Calculations on a surface Ga atom (bonded to 3 O, and to C of the adsorbate; 1.8 Å below the adsorbate-free surface's top heavy atom) beside intact adsorbed CO on bare a-InGaZnO₄ (surface coverage 0.86 nm⁻²) with PBEsol ΔSCF on r²SCAN+rVV10 geometries (remark: its lab check passed, but had no case like this; one small patch, and a learned potential made the glass; a bond of the surface opens) yield a Ga 2p3/2 binding energy shift relative to the substrate peak of -0.06 eV. Calculations on a surface Ga atom (bonded to 3 O, and to C of the adsorbate; 0.1 Å below the adsorbate-free surface's top heavy atom) beside reacted hexafluoroacetylacetone (enol) (split into C5HF6O2 (on Ga and O) and H (on O)) on bare (010) β-Ga₂O₃ (surface coverage 0.73 nm⁻²) with HSE06 ΔSCF on r²SCAN+rVV10 geometries (remark: its lab check passed, but had no case like this; the surface is metastable, as it has a lower form; other products may be lower) yield a Ga 2p3/2 binding energy shift relative to the substrate peak of 0.29 eV. With r²SCAN ΔSCF on r²SCAN+rVV10 geometries, we obtain for a Ga atom (in CH3Ga; bonded to C, and to 3 Rh of the surface) of reacted GaMe3 (split into CH3Ga (on Rh) and 2 × CH3 (on Rh)) on clean (111) surface of rhodium (surface coverage 1.01 nm⁻²) (remark: not checked against measurements; other products may be lower) a core-level Ga 2p3/2 binding-energy shift (relative to Ga bonded to 3 C in gaseous GaMe3, after adding the adsorbate-free surface's work function) of -1.93 eV, an initial-state part of the Ga 2p3/2 shift (relative to Ga bonded to 3 C in gaseous GaMe3, after adding the adsorbate-free surface's work function) of 1.33 eV and a final-state (screening) part of the Ga 2p3/2 shift (relative to Ga bonded to 3 C in gaseous GaMe3, after adding the adsorbate-free surface's work function) of -3.26 eV. Calculations on a surface Ga atom (bonded to 3 N, and to O of the adsorbate; level with the adsorbate-free surface's top heavy atom) beside the adsorbed product of the step MoO2Cl2 → MoO2Cl* + Cl* on pristine GaN(101̄0) (surface coverage 1.01 nm⁻²) with PBEsol ΔSCF on r²SCAN+rVV10 geometries (remark: its lab check passed, but had no case like this; the product may have lower forms) yield a Ga 2p3/2 binding energy shift relative to the substrate peak of 0.15 eV. Calculations on a surface Ga atom (bonded to 3 As, and to Cl of the adsorbate; 0.3 Å below the adsorbate-free surface's top heavy atom) beside the adsorbed product of the step MoO2Cl2 → MoO2Cl* + Cl* on pristine GaAs(110) (surface coverage 0.74 nm⁻²) with PBEsol ΔSCF on r²SCAN+rVV10 geometries (remark: its lab check passed, but had no case like this; the product may have lower forms) yield a Ga 2p3/2 binding energy shift relative to the substrate peak of 0.21 eV. With HSE06 ΔSCF on r²SCAN+rVV10 geometries, we obtain for a Ga atom (bonded to 3 C, and to N of the surface) of intact adsorbed GaMe3 on pristine AlN(101̄0) (surface coverage 1.08 nm⁻²) (remark: not checked against measurements; partly dissociated, with a bond stretched by over 18%; at best metastable, as a reacted form is lower) a Ga 2p3/2 binding energy shift relative to Ga bonded to 3 C in gas-phase trimethylgallium of -1.27 eV. Calculations on a Ga atom (in C4H10Ga; bonded to 2 C, and to 2 O of the surface) of reacted GaEt3 (split into C4H10Ga (on Al and O) and C2H5 (on Al)) on bare α-Al₂O₃ (0001) substrate (surface coverage 0.73 nm⁻²) with HSE06 ΔSCF on r²SCAN+rVV10 geometries (remark: not checked against measurements; other products may be lower) yield a core-level Ga 2p3/2 binding-energy shift (relative to Ga bonded to 3 C in gaseous GaEt3) of 0.37 eV. With r²SCAN ΔSCF on r²SCAN+rVV10 geometries, we obtain for a Ga atom (in C2H6Ga; bonded to 2 C, and to 2 O of the surface) of the adsorbed product of the step O-H* + GaMe3 → O-GaMe2* + CH4 on hydroxylated wurtzite ZnO(0001) (5.6 bridging OH/nm²) (surface coverage 0.92 nm⁻²) (remark: not checked against measurements; the slab has an unscreened polarization field; the product may have lower forms) a Ga 2p3/2 binding energy shift relative to Ga bonded to 3 C in gas-phase trimethylgallium of -3.45 eV, an initial-state part of the Ga 2p3/2 shift (relative to Ga bonded to 3 C in gaseous GaMe3) of -2.32 eV and a final-state (screening) part of the Ga 2p3/2 shift (relative to Ga bonded to 3 C in gaseous GaMe3) of -1.13 eV. Calculations on a Ga atom (in C2H6Ga; bonded to 2 C, and to O of the surface) of reacted GaMe3 (split into C2H6Ga (on O) and CH3 (on Si)) on a-SiO₂ (4.1 Si-CH₃/nm²) (surface coverage 0.69 nm⁻²) with r²SCAN ΔSCF on r²SCAN+rVV10 geometries (remark: not checked against measurements; one small patch, and a learned potential made the glass; other products may be lower) yield a Ga 2p3/2 binding energy shift relative to Ga bonded to 3 C in gas-phase trimethylgallium of 0.00 eV, an initial-state part of the Ga 2p3/2 shift (relative to Ga bonded to 3 C in gaseous GaMe3) of 0.58 eV and a final-state (screening) part of the Ga 2p3/2 shift (relative to Ga bonded to 3 C in gaseous GaMe3) of -0.58 eV.